Simulation summary

Hf₃ScGa₂Al₂ (C2/m, #12)
functional: PBE
ρ_calc: 8.549 g/cc
average nearest-neighbour interatomic distance: 2.962 Å
unit-cell parameter a: 10.18 Å
cell length b: 6.060 Å
unit-cell edge length c: 6.059 Å
lattice angle β of the conventional cell: 126.5 degrees

HfTiO4 (Pnc2)
functional: PBE
ρ_calc: 6.980 g/cc
average nearest-neighbour interatomic distance: 1.924 Å
unit-cell parameter a: 5.064 Å
cell length b: 4.772 Å
unit-cell edge length c: 5.718 Å
avg. distance from Hf to its 6 NNs: 2.090 Å
expt.: HfTiO4 (Pbcn): density 7.21 g/cm³

EuAg₅ (P6/mmm, #191)
functional: PBEsol
ρ_calc: 9.422 g/cc
average nearest-neighbour interatomic distance: 2.849 Å
unit-cell parameter a: 5.535 Å
unit-cell edge length c: 4.593 Å
avg. distance from Ag to its 6 NNs: 2.785 Å
expt.: a = 5.62, c = 4.644 Å (CaCu5 type, powder)

SnZn₂O₃ (Cm, #8)
functional: PBE
ρ_calc: 5.639 g/cc
average nearest-neighbour interatomic distance: 2.035 Å
unit-cell parameter a: 13.04 Å
cell length b: 3.350 Å
unit-cell edge length c: 8.437 Å
lattice angle β of the conventional cell: 108.1 degrees

SnPb₃Te₄ (Pm3̄m, #221)
functional: PBE
ρ_calc: 7.471 g/cc
average nearest-neighbour interatomic distance: 3.263 Å
unit-cell parameter a: 6.527 Å
avg. distance from Sn to its 6 NNs: 3.263 Å
avg. distance from Pb to its 6 NNs: 3.263 Å

ZrSn₃GeC₃ (R3m, #160)
functional: PBE
ρ_calc: 6.025 g/cc
average nearest-neighbour interatomic distance: 2.269 Å
unit-cell parameter a: 7.682 Å
unit-cell edge length c: 8.995 Å
avg. distance from Sn to its 4 NNs: 2.346 Å
avg. distance from Zr to its 4 NNs: 2.324 Å

Zn₄Se₂TeS (I4̄2m, #121)
functional: r²SCAN
ρ_calc: 5.176 g/cc
average nearest-neighbour interatomic distance: 2.413 Å
unit-cell parameter a: 5.711 Å
unit-cell edge length c: 11.39 Å
avg. distance from Te to its 4 NNs: 2.611 Å
avg. distance from S to its 4 NNs: 2.351 Å

NaLiCdSiO₄ (Pmm2, #25)
functional: PBEsol
ρ_calc: 4.456 g/cc
average nearest-neighbour interatomic distance: 1.936 Å
unit-cell parameter a: 2.876 Å
cell length b: 3.652 Å
unit-cell edge length c: 8.317 Å
avg. distance from Li to its 4 NNs: 1.850 Å

YInSiGeO₇ (P1, #1)
functional: PBE
ρ_calc: 4.705 g/cc
average nearest-neighbour interatomic distance: 1.788 Å
unit-cell parameter a: 4.865 Å
cell length b: 5.620 Å
unit-cell edge length c: 5.688 Å
avg. distance from Si to its 4 NNs: 1.654 Å

TaVSe₈ (P422, #89)
functional: PBE
ρ_calc: 6.383 g/cc
average nearest-neighbour interatomic distance: 2.593 Å
unit-cell parameter a: 5.921 Å
unit-cell edge length c: 6.408 Å
avg. distance from Se to its 5 NNs: 2.765 Å

NaLi₂S₃ (Amm2, #38)
functional: PBEsol
ρ_calc: 1.994 g/cc
average nearest-neighbour interatomic distance: 2.405 Å
unit-cell parameter a: 5.027 Å
cell length b: 12.37 Å
unit-cell edge length c: 7.124 Å
avg. distance from Na to its 6 NNs: 2.731 Å

Ba₄BiAsSb₂O₁₂ (I4/mmm, #139)
functional: PBEsol
ρ_calc: 7.152 g/cc
average nearest-neighbour interatomic distance: 2.184 Å
unit-cell parameter a: 5.904 Å
unit-cell edge length c: 16.90 Å
avg. distance from Bi to its 6 NNs: 2.281 Å
avg. distance from As to its 6 NNs: 1.894 Å

Hf₄Zr₃ScSi₄Ge₄ (Cm, #8)
functional: PBEsol
ρ_calc: 8.508 g/cc
average nearest-neighbour interatomic distance: 2.613 Å
unit-cell parameter a: 10.59 Å
cell length b: 7.593 Å
unit-cell edge length c: 6.971 Å
lattice angle β of the conventional cell: 90.09 degrees

Zn4SO3 (P-43m)
functional: PBE
ρ_calc: 5.061 g/cc
average nearest-neighbour interatomic distance: 2.065 Å
unit-cell parameter a: 4.821 Å
avg. distance from O to its 4 NNs: 2.037 Å
avg. distance from S to its 4 NNs: 2.260 Å

La₃LuN₄ (Pm3̄m, #221)
functional: LDA
ρ_calc: 8.102 g/cc
average nearest-neighbour interatomic distance: 2.551 Å
unit-cell parameter a: 5.101 Å
avg. distance from Lu to its 6 NNs: 2.551 Å
avg. distance from La to its 6 NNs: 2.551 Å

WRu (Amm2, #38)
functional: r²SCAN
ρ_calc: 15.91 g/cc
average nearest-neighbour interatomic distance: 2.668 Å
unit-cell parameter a: 3.860 Å
cell length b: 3.862 Å
unit-cell edge length c: 11.97 Å
avg. distance from Ru to its 8 NNs: 2.698 Å